Calculated properties

- gaseous Mo(CNMe), name: (methyl isocyanide)molybdenum: B2GP-PLYP-D3(BJ)//ωB97X-D3(BJ) (remark: a ground state's spin is unsure; spin-contaminated) electronic energy of the septet state with respect to the quintet state 0.17 eV
- gaseous Fe(acac)⁻, quintet, anion of: (acetylacetonato)iron: PBE0-D3(BJ)//ωB97X-D3(BJ) electronic energy of the septet state with respect to the quintet state 0.16 eV
- gaseous MoCl(NCMe)⁻, quintet, anion of: (acetonitrile)chloromolybdenum: PBE0-D3(BJ)//ωB97X-D3(BJ) electronic energy of the septet state with respect to the quintet state 0.48 eV
- gaseous ReH2⁺, quintet, cation of: rhenium dihydride: r²SCAN-D4//ωB97X-D3(BJ) electronic energy of the septet state with respect to the quintet state 0.43 eV
- gaseous Mo(OEt)⁻, quintet, anion of: ethoxomolybdenum: r²SCAN-D4//ωB97X-D3(BJ) electronic energy of the septet state with respect to the quintet state -0.01 eV